TaPO5 (space group P4/nmm), neutral P vacancy, 28-atom cell, from the pure elements | r2SCAN | E_f: 16.57 eV
tetragonal Ru3Ti5 (space group No. 123), (110) slab, 8.6 Å film | r2SCAN | work function: 4.35 eV
monoclinic Al5Pd6 (space group No. 12), cadmium incorporated on the palladium sublattice (Cd_{Pd}) (13-fold site), 1 in 18 | r2SCAN (remark: doubtful: a label or description may not fit the structure that was computed) | energy of substitution: 0.95 eV
Cu2LaP2, (10-11)-oriented film, about 12 Å thick (on the ordered crystal's own axes), with Gd for the outermost La | PBEsol | computed band-gap energy: 0.00 eV
cubic RhMnTiGe (space group No. 216), (110) slab, 6.3 Å film | BEEF-vdW | net spin moment: 0.46 μB/atom
orthorhombic Al2GaInP4 (space group No. 17), neutral phosphorus-site vacancy (V_{P}) (next to 2 Al, 1 Ga and 1 In), 32-atom cell, from the pure elements | r2SCAN | E_f: 3.70 eV
cubic NbO (space group No. 221) | PBEsol+DMFT | largest long-lived d-shell local moment in the paramagnetic state: 0.127 μB | largest equal-time local magnetic moment of any d shell: 1.581 μB
CrInS3, chlorine incorporated on the sulfur sublattice (Cl_{S}) (next to 1 Cr and 2 In) in a sheet, 1 in 12 | PBEsol (remark: doubtful) | EA: 4.86 eV